Calculated properties

Ni$_{3}$Ge$_{4}$ (C2/m, #12)
functional: r²SCAN
average volume per atom: 14.0 Å3/atom

Hf3ZrIn2C2 (P-3m1), P-3m1 order with 17% unlike pairs
functional: BEEF-vdW
calculated band gap E$_{g}$: 0.00 eV

NiTaGe (Pnma, #62)
functional: GGA-PBEsol
optical reflectivity at a wavelength of 589 nm: 47.89 %
index of refraction at 589 nm: 3.542
extinction coefficient κ (λ = 589 nm): 2.561
index of refraction at 193 nm: 2.094
extinction coefficient κ (λ = 193 nm): 2.174

α-O (C2/m), -3% biaxial strain in the (100) plane
functional: rVV10
remark: doubtful
directional harmonic mean hole mass ⟨1/m$_{h}$*⟩⁻¹: 4.405 mₑ

Al$_{2}$V (I4/mmm, #139)
functional: r2SCAN+D3(BJ)
remark: not the ground state
net magnetic moment μ: 0.32 μB per atom

AlGaInSe$_{3}$ (Cm, #8)
functional: PET-OMat-S+D3(BJ) (machine-learned potential)
ΔE$_{f}$: -0.55 eV/atom

Ge$_{2}$Sn$_{2}$STe$_{3}$ (P4/mmm, #123)
functional: HSE06
calculated band gap E$_{g}$: 0.00 eV

Ti$_{3}$HfSi$_{2}$C$_{6}$ (P3m1, #156), +1.6% uniaxial strain along [11-20]
functional: B3PW91
calculated band gap E$_{g}$: 1.84 eV